DFT results

formula; space group; system; method; remark; electronic density of states near the Fermi level (within about 0.4 eV) [states/eV per atom]
MoTaTe4; P-6m2; Sb substituting for Mo, 1 in 4; rev-vdW-DF2; doubtful: the cells may differ in a second way, such as a distortion that only some of them made, so their differences needn't come from the stated change; 0.633